Calculated properties

| Compound | Space group | Functional | Theoretical lowest direct bandgap [eV] |
|---|---|---|---|
| cubic ordered Y2Mg0.5Zn0.5S4 | #216 | HSE06@PBE | 2.195 |